Computed values

At the r2SCAN molecular dynamics level, a struck Ga lattice atom in GaN (space group P63mc) (B4 (wurtzite) structure, knock-on atom with 4 bonds to N, 192-atom box at 0 K, knock-on direction [-0.73 1 -0.27 -0.28], 43° from aiming at a first neighbour, N atom at forward distance 3.6 Å and lateral offset 1.0 Å) shows a greatest distance of the primary recoil atom from its original site for an initial kinetic energy of 11.9 eV of 1.81 Å, a greatest distance of the primary recoil atom from its original site for an initial kinetic energy of 14.3 eV of 2.03 Å, a greatest distance of the primary recoil atom from its original site for an initial kinetic energy of 17.2 eV of 2.26 Å, a greatest distance of the primary recoil atom from its original site for an initial kinetic energy of 20.6 eV of 2.47 Å, a greatest distance of the primary recoil atom from its original site for an initial kinetic energy of 24.8 eV of 2.68 Å and a greatest distance of the primary recoil atom from its original site for an initial kinetic energy of 29.7 eV of 2.87 Å.